Within HISS, ScGe2(001) (space group Cmcm) (slab thickness = 7.6 Å) is found to have a density of states within about 0.2 eV of the Fermi level of 0.391 states/eV per atom.
Within r²SCAN, Pu(001) (space group Fddd) (slab thickness = 10.5 Å) is found to have a density of states within about 0.2 eV of the Fermi level of 2.591 states/eV per atom.
Within optB86b-vdW, SnAlS2(100) (space group I4/mcm) (slab thickness = 15.6 Å) is found to have a density of states within about 0.2 eV of the Fermi level of 0.159 states/eV per atom.
W8Ta2Ti(100) (space group C2/m) (slab thickness = 15.6 Å) was studied in r2SCAN+SOC, where its density of states within about 0.2 eV of the Fermi level equals 0.657 states/eV per atom.
The (010) surface of SrAuGa2Sn (space group Imm2) (9.3 Å film) was studied in mBEEF (remark: doubtful), where its density of states within about 0.2 eV of the Fermi level equals 0.444 states/eV per atom.
Within SOGGA, NbV4Pt5 (space group P4/mmm) is found to have a density of states within about 0.2 eV of the Fermi level of 0.695 states/eV per atom.
Within HSE, Ga4Co3(0001) (space group R-3m) (slab thickness = 19.2 Å) is found to have a density of states within about 0.2 eV of the Fermi level of 0.451 states/eV per atom.
Within rev-vdW-DF2, MnAu3 (space group P63/mmc) (remark: not the ground state) is found to have a density of states within about 0.2 eV of the Fermi level of 0.503 states/eV per atom, a spin polarisation near the Fermi level of -36.22 % and a largest spin moment on one atom of 3.959 μB.
Within r2SCAN+rVV10, Ni3Pt2Co2(11-20) (space group R-3m) (slab thickness = 5.2 Å) is found to have a density of states within about 0.2 eV of the Fermi level of 0.981 states/eV per atom, a spin polarisation near the Fermi level of -62.75 % and a largest spin moment on one atom of 2.170 μB.
Within GGA-PBEsol, the (110) surface of Pt5Ni4 (space group I4/mmm) (5.7 Å film) is found to have a density of states within about 0.2 eV of the Fermi level of 1.640 states/eV per atom, a spin polarisation near the Fermi level of -39.73 % and a largest spin moment on one atom of 0.802 μB.
RuZr5(110) (space group P4/mmm) (slab thickness = 6.9 Å) was studied in EV93, where its density of states within about 0.2 eV of the Fermi level equals 1.234 states/eV per atom.
A (100) slab of RhIr8 (~8 Å thick ({110} of the parent cubic lattice)) was studied in r²SCAN, where its density of states within about 0.2 eV of the Fermi level equals 1.143 states/eV per atom.
Al3Pt(100) (space group Pnma) (slab thickness = 10.2 Å) was studied in HSE (remark: doubtful), where its density of states within about 0.2 eV of the Fermi level equals 0.255 states/eV per atom.
Ti4HfC5(110) (space group I4/mmm) (slab thickness = 4.4 Å) was studied in r²SCAN (remark: doubtful), where its density of states within about 0.2 eV of the Fermi level equals 0.136 states/eV per atom.
Within HSEsol, Cu2Pd3(110) (space group P4/mmm) (slab thickness = 7.7 Å) (remark: doubtful) is found to have a density of states within about 0.2 eV of the Fermi level of 0.493 states/eV per atom.
PdMo2Hf3 (space group Cmmm) was studied in TM, where its density of states within about 0.2 eV of the Fermi level equals 1.004 states/eV per atom.